{"compound": "monoclinic HfO2", "system": "chromium substitutional on hafnium (Cr_Hf), net spin 2 μB at charge +2 and 1 μB at charge +1", "method": "DFT-r2SCAN", "remark": "the same atoms are lower as another defect; the spin is unsure; one charge would lose its carrier to a band; the host also self-traps holes; such energies were too low in their lab check", "vertical photoionization energy (hole release from charge +2) [eV]": 0.65}
{"compound": "baddeleyite (ZrO2)", "system": "chromium substitutional on zirconium (Cr_Zr), net spin 0 μB at charge +2 and 1 μB at charge +1", "method": "DFT-HSE06", "remark": "the same atoms are lower as another defect; the spin is unsure; a lower electronic state was found; the host also self-traps holes; such energies were too low in their lab check", "vertical photoionization energy (hole release from charge +2) [eV]": 1.72}
{"compound": "GaN", "system": "platinum substitutional on gallium (Pt_Ga), net spin 2 μB at charge -1 and 1 μB at charge -2", "method": "DFT-r2SCAN", "remark": "one charge would lose its carrier to a band; such energies were too low in their lab check", "vertical photoionization energy (electron release from charge -2) [eV]": 0.59, "vertical emission energy if radiative (hole capture at charge -2) [eV]": 1.77}
{"compound": "beta-Ga2O3", "system": "iron substitutional on gallium (Fe_Ga), on the Ga site with 6 O neighbours at a mean 2.00 Å, net spin 4 μB at charge +1 and 5 μB at charge 0", "method": "DFT-r2SCAN", "remark": "the spin is unsure; the host also self-traps holes; such energies were too low in their lab check", "vertical photoionization energy (hole release from charge +1) [eV]": 1.54}
{"compound": "α-quartz SiO2", "space_group": "P3221", "system": "vacancy of Si, net spin 0 μB at charge -2 and 1 μB at charge -3", "method": "DD-r2SCAN", "remark": "a lower electronic state was found; an unsure charge correction; such values missed their lab check", "vertical photoionization energy (electron release from charge -3) [eV]": 8.51, "vertical emission energy if radiative (hole capture at charge -3) [eV]": 2.07}
{"compound": "alpha-Al2O3", "space_group": "R-3c", "system": "bromine substitutional on oxygen (Br_O), net spin 0 μB at charge +1 and 1 μB at charge 0", "method": "DFT-r2SCAN", "remark": "one charge is never the lowest (negative U); one charge would lose its carrier to a band; such energies were too low in their lab check", "vertical photoionization energy (electron release from charge 0) [eV]": 3.06, "vertical emission energy if radiative (hole capture at charge 0) [eV]": 4.09}
{"compound": "Si", "system": "selenium-vacancy pair (Se_Si–Vac_Si), net spin 2 μB at charge 0 and 1 μB at charge -1", "method": "DFT-r2SCAN", "remark": "the spin is unsure; one charge would lose its carrier to a band; such energies were too low in their lab check", "vertical photoionization energy (electron release from charge -1) [eV]": 0.12, "vertical emission energy if radiative (hole capture at charge -1) [eV]": 0.65}
{"compound": "β-Si3N4", "space_group": "P6_3/m", "system": "osmium substitutional on silicon (Os_Si), net spin 1 μB at charge -5 and 0 μB at charge -6", "method": "DFT-HSE06", "remark": "an unsure charge correction; such energies were too low in their lab check", "vertical photoionization energy (electron release from charge -6) [eV]": 1.01, "vertical emission energy if radiative (hole capture at charge -6) [eV]": 4.76}